Calculated properties

At the r2SCAN+rVV10 level, Ag$_{2}$ZnSnSeS$_{3}$ (Cm) shows a density of 5.12 g/cm³, an energy above competing phases of 39 meV/atom and a cohesive energy of 3.37 eV/atom.

According to r²SCAN, Th$_{5}$C$_{4}$F (C2/m) has a density of 10.65 g/cm³, an energy above competing phases of 7 meV/atom, a cohesive energy of 7.03 eV/atom and a states at Fermi level of 0.33 per eV per atom.

At the r²SCAN level, PrHI$_{2}$ (R3m) shows a density of 5.38 g/cm³ and an energy above competing phases of -73 meV/atom.

According to r²SCAN, NaGdSe$_{2}$ (R$\bar{3}$m) has a density of 5.37 g/cm³, an energy above competing phases of -143 meV/atom and a cohesive energy of 4.50 eV/atom.

At the GGA-PBEsol level, BaTe2O6 (Cmcm) shows a density of 6.15 g/cm³ and an energy above competing phases of -5 meV/atom.

According to r²SCAN, CoGa$_{2}$ (Fddd) has a density of 7.83 g/cm³, an energy above competing phases of 63 meV/atom, a cohesive energy of 3.61 eV/atom and a states at Fermi level of 0.49 per eV per atom.

According to r2SCAN+rVV10, BiIn$_{2}$AsS$_{6}$ (Cm) has a density of 5.08 g/cm³, an energy above competing phases of 51 meV/atom and a cohesive energy of 3.41 eV/atom.

According to r²SCAN, Zn$_{2}$AuGaO$_{4}$ (I$\bar{4}$2m) has a density of 7.53 g/cm³, an energy above competing phases of 238 meV/atom and a cohesive energy of 3.85 eV/atom.

At the r²SCAN level, TaGe (Immm) shows a density of 12.13 g/cm³, an energy above competing phases of 89 meV/atom, a cohesive energy of 6.16 eV/atom and a states at Fermi level of 0.21 per eV per atom.

According to r²SCAN, CoIr2 (Immm) has a density of 18.65 g/cm³, an energy above competing phases of 47 meV/atom, a cohesive energy of 6.25 eV/atom and a states at Fermi level of 1.11 per eV per atom.

According to r²SCAN, Sc$_{6}$S$_{5}$ (C2/m) has a density of 3.48 g/cm³, an energy above competing phases of 4 meV/atom, a cohesive energy of 5.45 eV/atom and a states at Fermi level of 0.44 per eV per atom.

As measured, LuAlO3 (Pnma) has a density of 8.3 g/cm³ (perovskite, single crystal, Ce-activated). At the r²SCAN level, orthorhombic LuAlO$_{3}$ shows a density of 8.34 g/cm³, an energy above competing phases of 9 meV/atom and a cohesive energy of 6.87 eV/atom.

At the r²SCAN level, Ag2BeSiTe4 (I-4) shows a density of 5.64 g/cm³, an energy above competing phases of -1 meV/atom and a cohesive energy of 3.11 eV/atom.

At the r²SCAN level, FeGa (Pm$\bar{3}$m) (no spin) shows a density of 8.96 g/cm³, a cohesive energy of 3.52 eV/atom and a states at Fermi level of 1.587 per eV per atom.

In experiments on Nb3Sn (Pm-3n), the density is 8.92 g/cm³. At the r²SCAN level, A15 Nb$_{3}$Sn shows a density of 8.84 g/cm³, an energy above competing phases of -69 meV/atom, a cohesive energy of 5.83 eV/atom and a states at Fermi level of 1.38 per eV per atom.

At the r2SCAN+rVV10 level, MgZn$_{2}$S$_{3}$ (Cmc2$_{1}$) shows a density of 3.41 g/cm³, an energy above competing phases of 28 meV/atom and a cohesive energy of 3.59 eV/atom.

According to r²SCAN, AgAu$_{8}$ (I4/mmm) has a density of 17.76 g/cm³, an energy above competing phases of -2 meV/atom, a cohesive energy of 3.36 eV/atom and a states at Fermi level of 0.26 per eV per atom.

Experimentally, ThNi2Si2 (I4/mmm) has a density of 8.49 g/cm³ (ThCr2Si2 type, X-ray density, X-ray diffraction). According to r²SCAN, ThNi$_{2}$Si$_{2}$ (I4/mmm) has a density of 8.54 g/cm³, an energy above competing phases of 14 meV/atom, a cohesive energy of 5.77 eV/atom and a states at Fermi level of 0.50 per eV per atom.

Experimentally, ZrSiTe (P4/nmm) has a density of 6.309 g/cm³ (tetragonal, X-ray density from lattice parameters). According to r2SCAN+rVV10, ZrSiTe (P4/nmm) has a density of 6.10 g/cm³, an energy above competing phases of -43 meV/atom, a cohesive energy of 5.33 eV/atom and a states at Fermi level of 0.21 per eV per atom.

At the r2SCAN+D4 level, La$_{2}$Te$_{5}$ (Cmcm) shows a density of 6.72 g/cm³, an energy above competing phases of 1 meV/atom and a states at Fermi level of 0.17 per eV per atom.

According to r2SCAN+rVV10, Ag$_{3}$BiSe$_{4}$ (P2$_{1}$/c) has a density of 7.32 g/cm³, an energy above competing phases of 50 meV/atom and a cohesive energy of 3.01 eV/atom.

At the r²SCAN level, BaSn2P2 (R-3m) shows a density of 5.20 g/cm³, an energy above competing phases of 25 meV/atom and a cohesive energy of 3.65 eV/atom.

According to r2SCANh, Ca$_{7}$GaMo$_{8}$O$_{32}$ (P1) has a density of 4.38 g/cm³ and an energy above competing phases of 52 meV/atom.

When Al (Fm-3m) is measured, the density is 2702 kg/m³ (300 K) and the cohesive energy is 3.25 eV per atom (heat of atomization). At the r²SCAN level, Al (Fm$\bar{3}$m) shows a density of 2.82 g/cm³, an energy above competing phases of 1 meV/atom, a cohesive energy of 3.59 eV/atom and a states at Fermi level of 0.37 per eV per atom.

According to r2SCAN+D4, Ge8Te7S (P-1) has a density of 5.59 g/cm³ and an energy above competing phases of 55 meV/atom.

At the r2SCAN+U level, LuCrO4 (I41/a) shows a density of 7.17 g/cm³ and an energy above competing phases of 7 meV/atom.

At the r²SCAN level, CdGa$_{2}$SnO$_{6}$ (R3) shows a density of 6.99 g/cm³, an energy above competing phases of 55 meV/atom and a cohesive energy of 4.48 eV/atom.

At the r2SCAN+rVV10 level, Ag$_{2}$ZnSiSeS$_{3}$ (Cm) shows a density of 4.74 g/cm³, an energy above competing phases of 48 meV/atom and a cohesive energy of 3.63 eV/atom.

According to r2SCAN+rVV10, HgZn$_{2}$S$_{3}$ (Fdd2) has a density of 5.59 g/cm³, an energy above competing phases of 22 meV/atom and a cohesive energy of 2.93 eV/atom.

At the r2SCAN+rVV10 level, Nb$_{3}$WS$_{8}$ (R3m) shows a density of 5.17 g/cm³, an energy above competing phases of 18 meV/atom, a cohesive energy of 5.57 eV/atom and a states at Fermi level of 0.42 per eV per atom.

According to r²SCAN, CoZr$_{15}$O$_{32}$ (P1) has a density of 5.99 g/cm³, an energy above competing phases of 60 meV/atom and a cohesive energy of 7.29 eV/atom.

At the r²SCAN level, Ti$_{3}$CO (C2/c) shows a density of 4.89 g/cm³, an energy above competing phases of 70 meV/atom, a cohesive energy of 6.47 eV/atom and a states at Fermi level of 0.59 per eV per atom.